First-principles data

Compound	Symmetry	System	Functional	Remark	Result
zinc tungsten oxide (ZnWO₄)	P2₁/c, monoclinic	(001) surface plane, 10.3 Å thick layer	DFT-LDA	-	valence band maximum below the vacuum level 7.6 eV
TiW2	I4/mmm	neutral Ti vacancy, 27-atom cell	DFT (r2SCAN)	-	DOS within ~0.4 eV of EF 0.933 states/eV per atom
Hf₃C₂N	P3̄m1, trigonal	-	DFT-LDA	-	DOS within ~0.2 eV of EF 0.161 states/eV per atom
Al₈PAs₇	R3, rhombohedral	neutral native P interstitial (Pᵢ), 64-atom simulation cell	r²SCAN+D3(BJ)	-	computed largest energy gap near the Fermi level 0.402 eV; computed HOMO-LUMO energy gap ΔEHL 0.402 eV
silicon dioxide (SiO₂)	C2/m, monoclinic	Li-for-Si substitution (Li_Si) (site 1 of 2), 1 of 12 replaced	SevenNet-0 (machine-learned potential)	-	substitutional energy 9.3 eV
Ti2CoCu	P4mm	(110) surface, 4.3 Å film	DFT (PBEsol)	-	workfunction 4.3 eV
B11 TiAu	-	W-for-Au substitution (W_Au), 1 of 16 replaced	DFT (r2SCAN)	-	substitutional energy 2.5 eV
SrPdP	P63/mmc	S substituting for P, 1 in 8	DFT (PBEsol)	doubtful	DOS within ~0.4 eV of EF 0.493 states/eV per atom
Si₇C₄Ge₃	P1, triclinic	N-for-C substitution (N_C) (site 1 of 4), 1 of 8 replaced	GFN1-xTB (tight binding)	-	DOS within ~0.4 eV of EF 0.158 states/eV per atom
Sc5Sb4Te	I4/m	-	DFT (r2SCAN)	-	cell parameter a 9.311 Å; cell parameter along the c axis 5.891 Å; density ρ 5.459 g/cm³; mean NN distance 2.914 Å; closest atom–atom distance 2.907 Å
AgCu₇	P4/mmm, tetragonal	-	EAM (force field)	-	elastic constant C44 71.66 GPa; Poisson's ratio (Hill) 0.348; longitudinal sound speed in the polycrystalline material 4.740 km/s; vt (polycrystal) 2.287 km/s; Debye temperature (elastic) 329.3 K
(100) Ti₄TaN₄ surface	I4/m, tetragonal	13.3 Å thick layer	DFT (r2SCAN)	-	mean NN distance 2.033 Å; height difference between the highest and lowest nuclei in the film 12.68 Å; closest atom–atom distance 1.927 Å
fluorite-type PtAl2	Fm-3m	Zn substituting for Al, 1 in 16	DFT (r2SCAN)	-	cell parameter a 5.901 Å; ⟨dNN⟩ (dopant site, 4-fold coordination) 2.595 Å; change in cell volume per atom -0.009 %
H₆CdI₂C₂N₂O₂	P1̄, triclinic	P-for-C substitution (P_C), 1 of 4 replaced	r²SCAN+D3(BJ)	-	cell parameter a 4.167 Å; unit-cell parameter b 7.659 Å; cell parameter along the c axis 8.309 Å; mean nearest-neighbor distance dNN of the dopant site 1.415 Å; change in cell volume per atom 2.660 %
Sc6ZnSb2	P-62m	Hf substituting for Sc (12-fold site), 8.33% Hf	SG4	-	DOS within ~0.4 eV of EF 1.255 states/eV per atom
Ba₂Sc₂CuAgSe₆	Pm, monoclinic	-	hybrid DFT (HSE06)	-	cell volume per atom 26 Å³/atom